compound  space group  method  result
Sr2Cu3ZnSn4  P-4m2  r²SCAN  ε2^inter(0.5 eV) 51; ε2^inter(0.75 eV) 26; ε2^inter(1 eV) 18; ε2^inter(1.25 eV) 14; ε2^inter(1.5 eV) 13; ε2^inter(2 eV) 8.6
intermetallic La₂CoCuAu  Cmcm, orthorhombic  r²SCAN  net spin moment 0.21 μB/atom